Calculated properties

Crystal & Symmetry & Theory & Electric field gradient V$_{zz}$ at P [×10²¹ V/m²] & Asymmetry parameter of the electric field gradient at P \\
\hline
hexagonal Sc$_{7}$P$_{3}$ & P6$_{3}$mc & r2SCAN & -3.15 & 0.45 \\